α-cristobalite SiO2(101) with 4.9 single silanols per nm², band of the O-H stretch of weakly hydrogen-bonded OH bonded to Si (the lower in wavenumber of 2 such; one mode per cell) at the reacting site before the step O-HfBr3* + NH3 → O-HfBr2(NH2)* + HBr (earlier: HfBr4 binds at O-H and loses Br as HBr), 1.6 nm² cell by r2SCAN+rVV10 (remark: such values missed their lab check in r2SCAN+rVV10; rough for a hydrogen-bonded group) → band position with Morse anharmonic correction 3408 cm^-1